First-principles data

the superlattice intrinsic stacking fault on (1 1 1) with displacement vector 1/3[-1 -1 2] in L12 Al3Lu
functional: DFT (r2SCAN)
largest-hole radius (distance to nearest atomic nucleus): 2.08 Å